When Be3HgS2Se2 in Fmm2 is calculated with B3PW91, the alloy formation enthalpy from the P-4m2 parent compounds Be₂SSe and Hg₂SSe is 65.10 meV/atom.